Computed values

1. In atom occupying an Cu site in amorphous Cu50Zr50, mean value over the sites sampled: r2SCAN meta-GGA (remark: a learned potential made the glass) Q_B(In) -0.88 e, Bader region volume of the In atom 22.5 Å^3, magnetic moment of the indium atom, m(In) 0 Bohr magnetons, nearest-neighbour distance from In 2.55 angstrom